With hybrid DFT (HSE06), we obtain for a pair made of Si on the C site and Mg incorporated on the Si sublattice (SiC–MgSi) in 4H-silicon carbide (4H polytype, charge -1, spin 1/2, on the quasi-cubic site of C and the quasi-cubic site of Si, about C3v symmetry, nucleus: C with 3 Si at 1.81 to 1.84 Å and 1 Mg at 2.03 Å, 3.17 Å from the atom with the most spin, mean of 3 alike) an A(¹³C) principal value (smallest in magnitude) of 18.5 MHz, an A(¹³C) principal value (second largest in magnitude) of 18.5 MHz, a largest-magnitude principal component of the carbon-13 HFC tensor of 37.0 MHz and a core polarisation term of the ¹³C isotropic HFCC of -6.34 MHz.
With B3LYP-D4/C-PCM with no outer waters, we obtain for [Zr(HPO4)(OH)(H2O)4]⁺ in aqueous solution (pentagonal bipyramidal, singlet, ligand bound by 2 phosphoryl O, protonated at phosphoryl O; ligand, in any protonation state: phosphate) a highest ν_harm of 3873 cm⁻¹.
Calculations on CH3CCH2 adsorbed on Ni/Si-terminated NiSi(010) (axes b < a < c) with rev-vdW-DF2 yield a smallest bond length between C of the adsorbate and Si of the surface of 1.84 Å, a smallest bond length between C of the adsorbate and Ni of the surface of 2.14 Å, a maximum C–H bond distance in the adsorbate of 1.11 Å and an adsorbate C–C bond length of 1.51 Å.
With LAK on r²SCAN geometries, we obtain for a Zn atom (bonded to 4 O; 3.38 Å from the defect) at interstitial H (charge -1; as H on metal; nearest metals Zn at 1.7 Å, Ga at 1.7 Å, Ga at 2.7 Å, Zn at 2.8 Å and Zn at 3.1 Å) in non-crystalline Ga-Zn oxide of metal composition Ga:Zn = 1:2 (remark: such values missed their lab check; a learned potential made the glass; usually not the lowest form at this charge; the sign means little, as η is near 1) an electric quadrupole interaction constant C_Q(⁶⁷Zn) of -14.6 MHz.
Calculations on an O atom (bonded to 1 In, 1 Ga and 1 Zn at 1.82 to 2.13 Å) in amorphous In-Ga-Zn-O (In:Ga:Zn = 3:2:1) (defect-free quenched configuration #8) with r²SCAN with semicore states (remark: such values missed their lab check; a learned potential made the glass) yield a ¹⁷O quadrupolar coupling constant C_Q of 3.22 MHz.
Calculations on a ferroelectric Pca2_1 Hf0.5Zr0.5O2(001) film sandwiched between Mo(110) electrodes under short-circuit conditions (t = 8 cation layers, cation-ordered, Mo (bcc) strained to lattice-match the film, abrupt monodomain model, P = 0 for cubic fluorite, upper interface with Sc on every outermost cation site and 1/2 V_O per site, P down (away from the upper interface)) with TASK on r²SCAN+rVV10 geometries (remark: not checked against measurements) yield a Δ(E_CBM − EF) at the top interface relative to the stoichiometric termination of 1.00 eV.
Calculations on a V_O–2F complex near the Al2O3/cation-terminated In0.5Ga0.5As(001) interface (0.1 Å below interface 1 on the In0.5Ga0.5As side, top Al2O3/cation-terminated In0.5Ga0.5As(001) interface) with hybrid DFT (HSE06) (remark: one site in one model; a nearby site is lower; a lower state of another sort isn't counted; not checked against measurements) yield a −ΔE for the capture of 2 free F atoms, with q = 0 before and after capture of 8.98 eV, a binding energy relative to 2 atomic F (positive if bound), EF = 0 at the In0.5Ga0.5As VBM of 8.98 eV, a binding energy of 2 F atoms with respect to free atoms, positive for bound, Fermi level at the middle of the In0.5Ga0.5As band gap of 8.98 eV and a binding energy relative to 2 free F atoms (positive if bound), Fermi level at the CBM of In0.5Ga0.5As of 8.98 eV.
Calculations on Re diffusion by exchange with a vacancy in cubic Al1 Os1 [Pm-3m, cubic] (starting from an Re_Os–V_Os pair, whose minimum-energy arrangement puts Re on the Al sublattice) with RPBE on r²SCAN geometries (remark: not checked against measurements; an upper bound; activation energies built on it missed their lab check) yield a barrier to long-range 3D migration of 2.68 eV and a highest transition-state energy among the impurity hops, referenced to the ground-state impurity–vacancy complex of 2.04 eV.
With binary-encounter-Bethe (BEB) theory on Hartree-Fock orbitals with an ωB97M-V threshold, we obtain for gaseous GaMe2(NSi2H6) (name: (disilylamido)dimethylgallium) (remark: this method missed its lab check) a maximum total electron ionization cross section σ_max of 18.6 Å².
With DFT (r2SCAN), we obtain for a N interstitial (N_i) in ordered Hf0.5Zr0.5O2 [Pc, monoclinic] (spin-polarized, total moment 0 μB at charge state +1 and 1 μB at charge state 0) (remark: one vibration describes it poorly; the host also self-traps holes; such barriers missed their lab check, and real ones can be far lower) a classical thermal barrier for hole capture from the 1D configuration-coordinate model, starting charge state 0 of 0.00 eV.
Calculations on the reactant complex of the gas-phase abstraction Cu(Me-amd) + NH2 → Cu(CH3NC(CH2)NCH3) + NH3 (doublet; Me-amd: N,N'-dimethylacetamidinate) with PW6B95-D3(BJ)//ωB97X-D3(BJ) (remark: not checked against measurements) yield an enthalpy change from the free reactants at 298 K of -235.2 kJ mol⁻¹.
Calculations on Ta incorporated on the Ga sublattice (TaGa) in 3C-gallium phosphide (spin-polarized, total moment 0 μB at charge state +2 and 1 μB at charge state +1) with DFT (r2SCAN) (remark: such barriers missed their lab check, and real ones can be far lower) yield a classical thermal barrier for hole capture from the 1D configuration-coordinate model, starting charge state +1 of 0.00 eV and a Marcus hole-capture barrier, q = +1 of 0.00 eV.
Calculations on an In atom (bonded to 6 O; 3.81 Å from the defect) at interstitial H (charge +1; as a hydroxyl; nearest metals In at 2.4 Å, In at 2.7 Å, In at 2.7 Å, In at 2.8 Å and In at 2.8 Å) in amorphous In2O3 with HSE06 on r²SCAN geometries (remark: such values missed their lab check, which had only other elements; a learned potential made the glass) yield a ¹¹⁵In C_Q of 152 MHz.
Calculations on the process S(O)2(OH)(OOH) + SiH2(OH)(AsH2) → H2SO4 + SiH2(OH)(OAsH2) in the aqueous phase (1 M in pure H2O, no dissociation, no explicit solvent waters) with PBE0-D3(BJ)/SMD//B3LYP-D4 (remark: checked against only a few measurements) yield a ΔrG(25 °C) of -388.7 kJ mol⁻¹.
Calculations on the band of the Si-O stretch of OH bonded to In and Si (one mode per cell) at the reacting site after the step O-SiMe3* + InMe3 → O-InMe2* + SiMe4 (earlier: SiMe3(NMe2) binds at O-H and loses NMe2 as HNMe2) on α-cristobalite SiO2(101) with 4.9 single silanols per nm² (1.6 nm² cell) with DFT-PBEsol (remark: not checked against measurements; another conformer than in r2SCAN+rVV10; the product may have lower forms; rough, from few k-points) yield an infrared intensity per cell, sum of the two in-plane polarizations of 200 km/mol.
Calculations on the reaction Ti(N(CH3)2)3Cp(g) + 2 SiH3CH3(g) → TiSi2(s) + 3 CH3NCH2(g) + 7/3 CH3CCH(g) + 16/3 H2(g) with RPBE//rev-vdW-DF2 (remark: this method missed its lab check, putting depositions too far uphill) yield an electronic energy of reaction of 7.51 eV, a ΔG_rxn (200 °C, each gas at 1 bar) of 1.48 eV, a ΔG_rxn (300 °C, each gas at 1 bar) of 0.42 eV and a ΔG_rxn (400 °C, each gas at 1 bar) of -0.65 eV.
With rev-vdW-DF2, we obtain for the band of the antisymmetric Si-Cl stretch of Cl bonded to Si (2 modes per cell) at the reacting site after the step O-Si(SiCl3)Cl2* + H2O → O-Si(SiCl3)Cl(OH)* + HCl (earlier: Si2Cl6 binds at O-H and loses Cl as HCl; SiCl3 = trichlorosilyl) on amorphous InGaZnO4 surface carrying 6.9 × 10¹⁴ OH/cm² (cell area 1.2 nm²) (remark: such values missed their lab check in r2SCAN+rVV10; one small patch, and a learned potential made the glass; the product may have lower forms) a harmonic band position averaged over modes with intensities as weights of 555 cm⁻¹.
With hybrid DFT (HSE06), we obtain for an H-decorated O vacancy near the interface of SiO2 with 4H-SiC(11-20) (d_int = 0.6 Å (in a-SiO2, from interface #1)) (remark: one site in one model; the passivant doesn't stay bonded at the defect; involves a charge that breaks a bond of the interface's own; not checked against measurements) a binding energy (positive if bound) relative to interstitial H 2.1 Å into the amorphous SiO2 (Fermi level at mid-gap of 4H-SiC) of -0.19 eV and a binding energy (positive if bound) relative to interstitial H 2.1 Å into the amorphous SiO2 (Fermi level at the CBM of 4H-SiC) of 0.02 eV.
Calculations on Ti(CH3)Cl3 + CH3 → Ti(CH2)Cl3 + CH4 (abstraction, gas phase) with ωB97M-V//ωB97X-D3(BJ) (remark: this method missed its lab check on activation energies) yield a doublet TS enthalpy relative to isolated reactants (T = 298 K) of 35.9 kJ mol⁻¹.
Calculations on aqueous-phase scission of the indium–oxygen bond in InF2(H2O)-OIn(OH)2(H2O) (a molecular model for In2O3) by the HF2⁻ ion (3 additional explicit waters, etchant concentration 1 mol/L, via initial coordination of the entering group to the metal) with ωB97M-V/SMD//B3LYP-D4 (remark: this method missed its lab check; the metal has fewer neighbors than in many solids, so may react far more easily than its film; the metal may hold too few waters; ωB97M-V's barriers on metals are below measured ones; forms with a further bridge, which can be much lower, were left out) yield a ΔG‡(25 °C, largest rise from reactants or any earlier minimum) of 44.9 kJ mol⁻¹ and a log10 of the reaction rate per bond in 1/s from the Eyring equation at 25 °C with 1 M etchant of 4.9.
Calculations on a C atom (bonded to 3 H and C; one of 2 alike) of intact adsorbed iPrOH on clean GaN(10-10) slab (coverage 1.01 × 10¹⁴ cm⁻²) with r²SCAN ΔSCF on r²SCAN+rVV10 geometries (remark: its lab check passed, but had no case like this; at best metastable, as a reacted form is lower) yield a C 1s core-level binding energy (CLBE, from the surface's pre-adsorption vacuum level, aligned to one measured peak) of 290.00 eV.
Calculations on Al(CH3)3 adsorbed on Ru(0001) precovered with 3.1 Me-amd per nm² (1.59 nm² cell, Me-amd: N,N'-dimethylacetamidinate) with rev-vdW-DF2 (remark: a pose with a barely broken bond is lower; an adsorbed state may be short-lived; it may split as it lands) yield a net atoms-in-molecules (AIM) charge of the adsorbate of -0.01 e, a change in work function due to adsorption of 0.18 eV and a highest adsorbate normal-mode frequency (harmonic approximation) of 3009 cm⁻¹.
Calculations on an In atom (bonded to 5 O; 2.76 Å from the defect) at interstitial H (charge -1; as a hydroxyl; nearest metals In at 2.4 Å, Ga at 2.5 Å, Ga at 2.7 Å, In at 2.8 Å and In at 2.8 Å) in amorphous In-Ga-Zn-O (In:Ga:Zn = 1:4:1) with DFT (r2SCAN) (remark: not checked against measurements; a learned potential made the glass; metals trap two of the electrons, and in HSE06 such forms are almost never as stable as charge +1; includes a lasting rearrangement of the glass; without the cell's charged background, about 0.2 eV higher per unit of positive charge; with the core hole its sign may differ) yield an initial-state In 1s core-level binding energy shift relative to the In average in the defect-free film of 0.02 eV and an In 1s binding energy shift in the initial-state approximation, relative to the same atom without the defect of -0.02 eV.
With LAK on r²SCAN geometries, we obtain for an In atom (bonded to 5 O; 3.68 Å from the defect) at interstitial H (charge +1; as a hydroxyl; nearest metals Zn at 2.4 Å, In at 2.6 Å, In at 2.7 Å, In at 2.8 Å and Zn at 2.8 Å) in non-crystalline In-Zn oxide of metal composition In:Zn = 5:1 (remark: such values missed their lab check, which had only other elements; a learned potential made the glass) a ¹¹⁵In C_Q of 210 MHz.